[r2SCAN+rVV10] H-passivated Ge(111), reaction Ga(CH3)3(g) + H* → Ga(CH3)2* + CH4(g) (exchange with a surface group; the two bonds swap partners) at a surface Ge atom, 1.25 nm² cell: zero-point correction to the activation barrier (from the adsorbed state) = 0.01 eV, zero-point correction to the transition-state energy (relative to the separated reactants) = 0.03 eV, zero-point correction to the adsorption energy before reaction = 0.03 eV, zero-point correction to the reaction energy (from the separated reactants to the separated products) = 0.09 eV
[r2SCAN+rVV10] 4H-SiC(0001), with one H on each top Si atom, etch step (*C)3Si• + SF6(g) → (*C)3SiF + SF5(g) (the dangling bond taking F from SF6), 0.98 nm² cell (remark: on the hexagonally stacked one of this polytype's two terraces): zero-point correction to the activation barrier (from the adsorbed state) = -0.08 eV, zero-point correction to the transition-state energy (relative to the separated reactants) = -0.08 eV, zero-point correction to the adsorption energy before reaction = 0 eV, zero-point correction to the reaction energy (from the separated reactants to the separated products) = -0.06 eV
[r2SCAN+rVV10] fluorinated β-phase Ga2O3(010) with 11.6 F per square nanometre, ligand transfer F* + SiF3Cl → Cl* + SiF4, which hands Cl to a top Ga atom (originally bonded to 3 F and 2 O), 1.37 nm² cell (remark: the surface is metastable, as it has a lower form): zero-point correction to the activation barrier (from the adsorbed state) = -0.01 eV, zero-point correction to the transition-state energy (relative to the separated reactants) = 0.03 eV, zero-point correction to the adsorption energy before reaction = 0.04 eV
[r2SCAN+rVV10] H-passivated InN(000-1), reaction SiH2(g) + H* → SiH3* (insertion in a surface bond) at a surface N atom, H on three top atoms in four, 1.30 nm² cell: zero-point correction to the activation barrier (from the adsorbed state) = -0.19 eV
[r2SCAN+rVV10] otherwise clean GaAs(110) under +3.0% in-plane strain, reaction H* + H* → H2(g) (recombinative desorption) at two bonded surface atoms (Ga-H and As-H), 1.44 nm² cell: zero-point correction to the activation barrier = -0.08 eV, zero-point correction to the reaction energy (to the separated products) = -0.12 eV
[r2SCAN+rVV10] F/NH-terminated β-Si3N4(0001) (6.0 F/nm², 6.0 NH/nm²), etch step (*N)SiF3 + CH3F(g) → *N(CH3) + SiF4(g) (CH3F breaking the last Si-N back bond; once the site has reacted with 2 HF), 1.50 nm² cell: zero-point correction to the activation barrier (from the adsorbed state) = -0.06 eV, zero-point correction to the transition-state energy (relative to the separated reactants) = -0.02 eV, zero-point correction to the adsorption energy before reaction = 0.04 eV, zero-point correction to the reaction energy (from the separated reactants to the separated products) = 0.04 eV
[r2SCAN+rVV10] Si(111), with one OH on each top Si atom, reaction O-H* + SiH3(NiPr2) → O-SiH3* + HNiPr2 (first ligand exchange), 1.15 nm² cell: zero-point correction to the activation barrier (from the adsorbed state) = 0.06 eV, zero-point correction to the transition-state energy (relative to the separated reactants) = 0.09 eV, zero-point correction to the adsorption energy before reaction = 0.03 eV, zero-point correction to the reaction energy (from the separated reactants to the separated products) = 0.04 eV
[r2SCAN+rVV10] SnF4 (001) surface, ligand transfer F* + Ga(CH3)3 → CH3* + GaF(CH3)2, which hands CH3 to a top Sn atom (originally bonded to 6 F), 1.65 nm² cell (remark: its electronic state is in doubt): zero-point correction to the activation barrier (from the adsorbed state) = 0.04 eV, zero-point correction to the adsorption energy before reaction = 0.04 eV
[r2SCAN+rVV10] α-cristobalite SiO2(101) slab terminated with Cl at an areal density of 4.9 nm⁻², etch step (*O)SiCl3 + HCl(g) + H2O(g) → *OH + H2O(g) + SiCl4(g) (HCl breaking the last Si-O back bond, with H2O as the proton's relay; once the site has reacted with 2 HCl), 1.63 nm² cell: zero-point correction to the activation barrier (from the adsorbed state) = 0.05 eV, zero-point correction to the transition-state energy (relative to the separated reactants) = 0.21 eV, zero-point correction to the co-adsorption energy of both molecules before reaction = 0.16 eV, zero-point correction to the reaction energy (from the separated reactants to the separated products) = 0.12 eV
[r2SCAN+rVV10] unpassivated, adsorbate-free Ge(001) surface, 2×1, reaction Si3H8(g) → SiH(SiH3)2* + H* (dissociative adsorption; SiH(SiH3)2 goes to the Sn atom and H to the Ge atom) at neighbouring atoms of two dimers in one row (bare Ge and bare Sn), 2.56 nm² cell: zero-point correction to the activation barrier (from the adsorbed state) = -0.08 eV, zero-point correction to the transition-state energy (relative to the separated reactants) = -0.06 eV, zero-point correction to the adsorption energy before reaction = 0.02 eV
[r2SCAN+rVV10] H-passivated In0.25Ga0.75N(0001), reaction H* + H* → H2(g) (recombinative desorption) at two neighbouring top atoms (Ga-H and Ga-H), H on three top atoms in four, 1.11 nm² cell (remark: one random arrangement of the alloy): zero-point correction to the activation barrier = -0.09 eV, zero-point correction to the reaction energy (to the separated products) = -0.15 eV
[r2SCAN+rVV10] unmodified (001) face of monoclinic-phase WO3, etch step NF3(g) → F (on 1 W) + NF2 (on 1 O) (NF3 breaking its N-F bond), 1.08 nm² cell: zero-point correction to the activation barrier (from the adsorbed state) = -0.04 eV, zero-point correction to the transition-state energy (relative to the separated reactants) = 0.01 eV, zero-point correction to the adsorption energy before reaction = 0.05 eV, zero-point correction to the reaction energy (from the separated reactants to the product) = 0.04 eV
[r2SCAN+rVV10] bare Ru(0001), etch step CHF3(g) → CHF2 (on 2 Ru) + F (on 1 Ru) (CHF3 breaking its C-F bond), 1.01 nm² cell (remark: its electronic state is in doubt): zero-point correction to the activation barrier (from the adsorbed state) = -0.13 eV, zero-point correction to the transition-state energy (relative to the separated reactants) = -0.12 eV
[r2SCAN+rVV10] hydroxylated rutile SnO2(110), with 4.7 terminal OH and 4.7 bridging OH per nm², reaction O-H* + TiCl4 → O-TiCl3* + HCl (first ligand exchange), 1.29 nm² cell (remark: sensitive to the slab's thickness; the saddle may be that of another motion): zero-point correction to the activation barrier (from an intermediate) = -0.11 eV, zero-point correction to the transition-state energy (relative to the separated reactants) = -0.09 eV
[r2SCAN+rVV10] clean (111) surface of nickel, etch step HF(g) → F (on 3 Ni) + H (on 3 Ni) (HF breaking its H-F bond), 0.83 nm² cell: zero-point correction to the activation barrier (from the adsorbed state) = -0.16 eV, zero-point correction to the transition-state energy (relative to the separated reactants) = -0.13 eV, zero-point correction to the adsorption energy before reaction = 0.03 eV, zero-point correction to the reaction energy (from the separated reactants to the product) = -0.02 eV
[r2SCAN+rVV10] bare AlN(10-10), reaction SiH3(NiPr2) → SiH3* + NiPr2* (dissociative adsorption), 0.93 nm² cell: zero-point correction to the activation barrier (from the adsorbed state) = 0.00 eV, zero-point correction to the transition-state energy (relative to the separated reactants) = 0.01 eV, zero-point correction to the adsorption energy before reaction = 0.01 eV, zero-point correction to the reaction energy (from the separated reactants to the product) = 0.01 eV
[r2SCAN+rVV10] bare NiO(100) surface, etch step SOCl2(g) → Cl (on 1 Ni) + SOCl (on 2 Ni and 1 O), with the surface's Ni-O parted (SOCl2 breaking its S-Cl bond), 1.38 nm² cell (remark: no Hubbard U; the path starts from an adduct; the saddle covers only a later part of the step; the saddle may be that of another motion): zero-point correction to the activation barrier (from the start of the path) = -0.02 eV
[r2SCAN+rVV10] hydroxylated α-Al2O3(0001), with 15.3 bridging OH per nm², reaction O-H* + In(NMe2)3 → O-In(NMe2)2* + HNMe2 (first ligand exchange), 1.37 nm² cell: zero-point correction to the activation barrier (from the adsorbed state) = -0.11 eV, zero-point correction to the transition-state energy (relative to the separated reactants) = -0.07 eV, zero-point correction to the adsorption energy before reaction = 0.04 eV, zero-point correction to the reaction energy (from the separated reactants to the separated products) = 0.01 eV
[r2SCAN+rVV10] β-ZrF4(100) with one added ZrF4 unit, ligand transfer F* + SiCl3(CH3) → Cl* + SiFCl2(CH3), which hands Cl to the added Zr atom (originally bonded to 6 F), 1.54 nm² cell: zero-point correction to the activation barrier (from the adsorbed state) = 0.00 eV, zero-point correction to the transition-state energy (relative to the separated reactants) = 0.03 eV, zero-point correction to the adsorption energy before reaction = 0.03 eV, zero-point correction to the reaction energy (from the separated reactants to the separated products) = 0.01 eV
[r2SCAN+rVV10] hydroxylated MgO(111) with 13.1 μ-OH per nm², reaction O-H* + TiCl4 → O-TiCl3* + HCl (first ligand exchange), 0.91 nm² cell (remark: the saddle may be that of another motion): zero-point correction to the activation barrier (from an intermediate) = 0.01 eV, zero-point correction to the transition-state energy (relative to the separated reactants) = 0.00 eV
[r2SCAN+rVV10] pristine (110) facet of rutile-phase GeO2, etch step Br2(g) → Br (on 1 Ge) + Br (on 1 O) (Br2 breaking its Br-Br bond), 1.07 nm² cell (remark: may be too low, as electrons may enter the slab's coarsely sampled conduction band; sensitive to the slab's thickness): zero-point correction to the activation barrier (from the adsorbed state) = -0.02 eV, zero-point correction to the transition-state energy (relative to the separated reactants) = -0.01 eV
[r2SCAN+rVV10] NH-terminated TiN(111) with NH at every N site of the next layer, reaction N-H* + AlCl3 → N-AlCl2* + HCl (first ligand exchange), 0.93 nm² cell: zero-point correction to the activation barrier (from the adsorbed state) = -0.12 eV, zero-point correction to the transition-state energy (relative to the separated reactants) = -0.08 eV, zero-point correction to the adsorption energy before reaction = 0.04 eV, zero-point correction to the reaction energy (from the separated reactants to the separated products) = -0.09 eV
[r2SCAN+rVV10] fluorinated anatase TiO2(001) carrying 4.7 atop F per square nanometre, etch step HBr(g) → Br (on 1 Ti) + H (on 1 O), with the surface's Ti-F formed (HBr splitting its H-Br bond, starting over Ti and O), 1.28 nm² cell (remark: the saddle covers only a later part of the step): zero-point correction to the activation barrier (from the adsorbed state) = -0.04 eV, zero-point correction to the transition-state energy (relative to the separated reactants) = -0.01 eV
[r2SCAN+rVV10] fluorinated wurtzite ZnO(10-10), with 11.9 F per nm², ligand transfer F* + Ga(NMe2)3 → NMe2* + GaF(NMe2)2, which hands NMe2 to a top Zn atom (originally bonded to 4 F and 1 O), 1.34 nm² cell (remark: its electronic state is in doubt; the surface is metastable, as it has a lower form): zero-point correction to the activation barrier (from the adsorbed state) = -0.04 eV, zero-point correction to the transition-state energy (relative to the separated reactants) = 0.03 eV